Q: What does B3LYP-D4/C-PCM give for the third transition state in the aqueous oxidation of the Ge-Si bond of Ge(SiH3)(OH)2-SiH3 (a cluster model of SiGe) by peracetic acid (3 further explicit waters, etchant at 1 mol/L, multistep oxidation; at this point: Ge-O forms, Ge-Si breaks, O-O breaks and 2 H transfers)?
A: The Ge-Si distance (bond to the leaving group) is 2.561 Å, the magnitude of the imaginary frequency is 163 cm-1, the Ge-O distance (forming bond) is 2.757 Å and the angle between the forming bond and the bond to the leaving group is 40 degrees.

Task: estimate the r²SCAN+rVV10 result for Hf0.5Zr0.5O2 in the antipolar Pbca structure with a cation-site Sn doping level of 37.5% (zero pressure, one Sn12Hf10Zr10O64 SQS) (remark: not checked against measurements).
Answer: shortest edge of the pseudocubic cell 5.004 Å, middle edge of the pseudocubic cell 5.062 Å and longest edge of the pseudocubic cell 5.215 Å

Task: estimate the r²SCAN on r²SCAN+rVV10 geometries result for a vacancy of N at the 180° domain wall on (10-10) in wurtzite AlN (the zigzag inversion boundary IDB*, charge +3, one defect per 185 Å² of wall) (remark: not checked against measurements; uncorrected for its images' field, which can attract the wall).
Answer: binding energy to the wall (positive if they attract) 0.509 eV and size of its energy difference between the two domains 0.000 eV

Task: estimate the RPBE//r²SCAN+rVV10 result for the removal of one surface atom as Mo(g) on S-covered Mo(100) at a coverage of 1.3 S atoms/nm², starting from the clean surface (in-plane supercell area: 0.79 nm2) (remark: not checked against measurements; a rebuilt layer, which a real surface needn't reach; an upper bound; r2SCAN+rVV10's magnetism here may be an artefact).
Answer: removal energy (at the easiest site found, with any ligands taken from the surface) 5.89 eV

Task: estimate the a collision-limit estimate on CCSD(T)//PBE0-D3(BJ) result for the gas-phase reaction GaCl3(PH3) → GaCl3 + PH3 (remark: not checked against measurements).
Answer: log10 of an upper bound on the high-pressure rate constant in s⁻¹ (200 °C) 10.0, log10 of an upper bound on the high-pressure rate constant in s⁻¹ (300 °C) 11.2 and log10 of an upper bound on the high-pressure rate constant in s⁻¹ (400 °C) 12.1

Q: What does hybrid DFT (HSE06) give for interstitial H in amorphous Ga-Zn oxide (Ga:Zn = 1:1) (162-atom sample no. 5) (remark: a learned potential made the glass; not checked against measurements; the RPA puts such levels lower in energy)?
A: The transition level below conduction band (+1/-1, between each charge's most stable site, counting only the hydride at -1) is -0.24 eV and the transition level below conduction band (+1/-1, between each charge's most stable site) is -0.08 eV.

Q: What does LAK + Boltzmann transport give for bcc Mo(211) under a thin melt-quenched Ta layer (layer coverage 25 nm⁻², mean over 2 configurations, surface supercell area 146 Å²) (remark: the same calculation in r2SCAN missed its lab check; a learned potential made the layer; so thin a layer can crystallize, which makes the result depend on the cell)?
A: The diffuseness 1 - p of electron scattering (share of drift momentum lost, 0 if specular) is 0.684, the added resistivity times thickness per surface of a thick film (averaged over current directions) is 8.11 μΩ cm nm, the added resistivity times thickness per surface of a thick film (current along [1-1-1]) is 6.59 μΩ cm nm and the added resistivity times thickness per surface of a thick film (current along [01-1]) is 9.63 μΩ cm nm.

Task: estimate the rev-vdW-DF2 result for the reaction CH3NCH2* → CH3NCH* + H* on Si-terminated ZrSi2(021) (axes c < a < b).
Answer: C-H distance in the transition state (breaking bond) 1.59 Å, magnitude of the transition state's imaginary frequency (rigid slab) 923 cm-1, net Bader charge on the adsorbate in the transition state -1.38 e and zero-point correction to the forward barrier -0.18 eV

Task: estimate the LC-ωPBE-D3(BJ)/SMD//B3LYP-D4 result for the wet-etch step in which aqueous OH⁻ cleaves Ge(OH)3-F at the Ge-F bond (associative attack at 1 molar etchant, with 3 more water molecules included explicitly) (remark: this method missed its lab check).
Answer: Gibbs energy of the reactant complex relative to the separated reactants (25 °C) -13.4 kJ/mol, Gibbs energy of the first transition state relative to the separated reactants (Ge-O forms and 2 H transfers, 25 °C) 13.2 kJ/mol, Gibbs energy of the intermediate relative to the separated reactants (adduct, 25 °C) -44.9 kJ/mol, Gibbs energy of the second transition state relative to the separated reactants (Ge-F breaks, 25 °C) -24.9 kJ/mol and Gibbs energy of the product complex relative to the separated reactants (25 °C) -43.6 kJ/mol

Q: What does DFT (r2SCAN) give for N solute atom at the [0001]-tilt Σ7 (21-30) symmetric GB in hexagonal close-packed Ru (one segregated atom for every 0.61 nm² of boundary) (remark: not checked against measurements; a lower, rearranged form isn't counted; the host has moments that may be an artifact)?
A: The free-surface segregation energy from an interstitial site in bulk Ru (negative if bound) (solute left where the cleavage finds it) is -2.29 eV.

Q: What does LDA on r²SCAN+rVV10 geometries give for the 180° domain wall on (010) in polar orthorhombic (Pca21) Hf0.5Zr0.5O2 (with the tetragonal pattern reversed and the polar layers shifted by half a cell, cations ordered in planes that alternate along c) (remark: not checked against measurements)?
A: The wall energy is 360.1 mJ/m² and the barrier for the whole wall to move one step (with oxygen staying in its cation tetrahedron) is 394.1 mJ/m².

Task: estimate the hybrid DFT (HSE06) result for Sc-substituted wurtzite AlN (16.7% of all cation sites) with neighboring c-plane cation layers filled one by one (Al40Sc8N48 supercell, zero stress).
Answer: longitudinal sound speed along c at open circuit 10.16 km/s

Q: What does rev-vdW-DF2 on r²SCAN+rVV10 geometries give for the reaction Si-F + HCl → Si-Cl + HF of one molecule with one Si-F bond in FSG (SiOF) with 7 at.% F (modeled as Si36F8O68) (at one bond of length 1.58 Å chosen for a low saddle-point energy, nearest-neighbour distances of the attacked Si 1.58 Å (F) and 1.61, 1.61, 1.61 Å (O), leaving F coordinated to 1 Si) (remark: the same calculation in r2SCAN+rVV10 missed its lab check on reaction energies; the glass is a bond-switching model)?
A: The reaction energy (from the free gas and the empty glass, with the by-product removed to the gas, negative if favourable) is 0.41 eV.

Q: What does binary-encounter-Bethe (BEB) theory on Hartree-Fock orbitals with an ωB97M-V threshold give for gaseous Al(iBu)3 (name: triisobutylaluminium (TIBA)) (remark: not checked against measurements)?
A: The total electron-impact ionization cross section at 70 eV is 35.5 Å², the total electron-impact ionization cross section at 100 eV is 34.3 Å², the total electron-impact ionization cross section at 200 eV is 26.9 Å², the total electron-impact ionization cross section at 500 eV is 15.6 Å² and the total electron-impact ionization cross section at 1000 eV is 9.41 Å².

Q: What does r²SCAN+rVV10 give for a surface F atom (bonded to Hf of the adsorbate; 0.1 Å above the adsorbate-free surface's top heavy atom) beside reacted HfCl4 (split into Cl3FHf (with F from the slab, on F) and Cl (on Si)) on fluorine-passivated Si(111) surface with one F per outermost Si atom (coverage 0.87 × 10¹⁴ cm⁻²) (remark: an idealized termination; other products may be lower)?
A: The bond length F-Hf (to the adsorbate) is 1.93 Å.

Task: estimate the r²SCAN-D4//PBE0-D3(BJ) result for the gas-phase reaction Ge(vinyl)Cl3 → GeCl3 + vinyl (remark: not checked against measurements).
Answer: bond dissociation enthalpy at 298 K 322.6 kJ/mol

Task: estimate the PBEsol + Kubo-Greenwood result for a random distribution of W on the Si sublattice of WSi2 (I4/mmm, no. 139) (mean over directions with stationary atoms, defect-to-lattice-site ratio 5.8:100, or 9% of the silicon positions) (remark: not checked against measurements; the true value may be far higher, owing to localization; the host has few or slow carriers, so it may be off severalfold; spin-orbit coupling, which is left out, would probably raise it).
Answer: residual resistivity 331 μΩ cm and residual resistivity per defect concentration 57 μΩ cm per % of sites

Task: estimate the DFT (r2SCAN) result for an O atom (bonded to 2 In and 2 Zn; 2.77 Å from the defect) at an O vacancy (charge +2; the missing O was bonded to 2 In and 2 Zn; nearest metals In at 2.1 Å, Zn at 2.6 Å, Zn at 2.6 Å, In at 2.7 Å and Zn at 3.2 Å) in a-InZnO (In:Zn = 1:3) (remark: not checked against measurements; a learned potential made the glass; includes a lasting rearrangement of the glass; without the cell's charged background, about 0.2 eV higher per unit of positive charge; with the core hole its sign may differ).
Answer: initial-state O 1s binding-energy shift (relative to its element's mean in the defect-free film) 0.30 eV and initial-state O 1s binding-energy shift (relative to the same atom without the defect) 0.25 eV

Task: estimate the B3LYP-D4/C-PCM result for the aqueous-phase Si–O bond-breaking reaction between HF and Si(OH)3-OH (no further explicit waters, etchant at 1 mol/L, associative path) (remark: this method missed its lab check).
Answer: Gibbs energy rise at 25 °C (between the two points that set ωB97M-V's barrier) 101.0 kJ/mol

Task: estimate the PBEsol on r²SCAN+rVV10 geometries result for rutile TiO2 with 1 Hf for Ti in 8 formula units ((110) film clamped to the lattice of MoO2, space group Cm, the ideal rutile cell's axes a ≤ b) (remark: not checked against measurements; for one orientation of the dopants).
Answer: mean Born effective charge of O along a -2.70 e, mean Born effective charge of O along b -2.70 e and mean Born effective charge of O along c -3.57 e

Q: What does DFT (r2SCAN) give for an In atom (bonded to 5 O; 3.45 Å from the defect) at an O vacancy (charge +2; the missing O was bonded to 2 In and 1 Ga; nearest metals In at 2.3 Å, In at 2.3 Å, Ga at 2.4 Å, Zn at 2.6 Å and Zn at 3.4 Å) in a-In–Ga–Zn–O with cation ratio In:Ga:Zn = 4:2:3 (remark: not checked against measurements; a learned potential made the glass; without the cell's charged background, about 0.2 eV higher per unit of positive charge; with the core hole its sign may differ)?
A: The initial-state In 1s binding-energy shift (relative to its element's mean in the defect-free film) is 0.26 eV and the initial-state In 1s binding-energy shift (relative to the same atom without the defect) is 0.14 eV.

Q: What does ωB97X-D3(BJ) give for gaseous TiF(OH)2 (name: fluorodihydroxotitanium)?
A: The Ti-F distance is 1.798 Å, the Ti-O distance (center to ligand) is 1.796 Å, the smallest F-Ti-O angle is 119 degrees, the largest F-Ti-O angle is 120 degrees and the O-Ti-O angle is 121 degrees.

Q: What does r²SCAN-D4/SMD//B3LYP-D4 give for the aqueous cleavage of the Si-O bond of Si(OH)-O at a corner of the prism Si6O9, on the edge between its two triangles, whose other corners bear H (a cluster model of SiO2) by HF2⁻ (3 extra explicit H2O, [etchant] = 1 M, associative alternative to the lowest pathway found) (remark: this method missed its lab check)?
A: The Gibbs energy barrier at 25 °C (largest rise from the reactants or any minimum reached first) is 46.0 kJ/mol.

Task: estimate the r²SCAN+rVV10//rev-vdW-DF2 result for the reaction SiHCH3* → SiCH3* + H* on Ru/Si-terminated CsCl-type RuSi(110) (remark: not checked against measurements).
Answer: reaction energy (each species adsorbed separately) 0.08 eV